Computed values

At the HSEsol level, Co$_{2}$BeO$_{4}$ [Fd$\bar{3}$m, #227] shows a net magnetic moment μ of 0.00 Bohr magnetons per atom. At the DFT-r2SCAN level, Al$_{13}$ScN$_{14}$ [P3, #143] shows a net magnetic moment μ of 0.00 Bohr magnetons per atom. According to DFT-PBEsol, NiGa2 [Fm-3m] has a net magnetic moment μ of 0.00 Bohr magnetons per atom. According to DFT-HSE06, Mn$_{5}$GeO$_{12}$ [Cmmm, #65] has a net magnetic moment μ of 0.17 Bohr magnetons per atom. At the r²SCAN+rVV10 level, Bi$_{2}$BaLi$_{2}$KTe$_{2}$ [P4mm, #99] shows a net magnetic moment μ of 0.00 Bohr magnetons per atom. At the DFT-r2SCAN level, Hg3BeS4 [I-42m] shows a net magnetic moment μ of 0.00 Bohr magnetons per atom. At the DFT-r2SCAN level, Mn16Ge3SbTe8 [Cm] shows a net magnetic moment μ of 0.00 Bohr magnetons per atom. At the revTPSS level, Fe3Rh [Fm-3m] shows a net magnetic moment μ of 2.31 Bohr magnetons per atom. When Fe0.75Rh0.25 (alloy) is measured, the saturation moment per atom is 2.39 μB (0 K). According to DFT-r2SCAN, ThVN3 [C2/c] has a net magnetic moment μ of 0.00 Bohr magnetons per atom. According to DFT-r2SCAN, SnHfRb$_{2}$Cs$_{6}$O$_{8}$ [P1, #1] has a net magnetic moment μ of 0.00 Bohr magnetons per atom. At the r²SCAN+U level, YCuO2 [P2/c] shows a net magnetic moment μ of 0.00 Bohr magnetons per atom. At the DFT-r2SCAN level, W$_{2}$Hf$_{3}$Si$_{3}$B [P6$_{3}$/mcm, #193] shows a net magnetic moment μ of 0.00 Bohr magnetons per atom. At the r²SCANh level, La$_{3}$N$_{2}$F$_{3}$ [C2/m, #12] shows a net magnetic moment μ of 0.00 Bohr magnetons per atom. At the DFT-r2SCAN level, Zn$_{2}$Cs$_{2}$As$_{2}$Cl [I4/mmm, #139] shows a net magnetic moment μ of 0.00 Bohr magnetons per atom. At the DFT-r2SCAN level, Ti$_{5}$MgN$_{6}$ [C2/m, #12] shows a net magnetic moment μ of 0.00 Bohr magnetons per atom. At the DFT-r2SCAN level, BeOs$_{3}$VB$_{7}$ [P6$_{3}$mc, #186] shows a net magnetic moment μ of 0.00 Bohr magnetons per atom.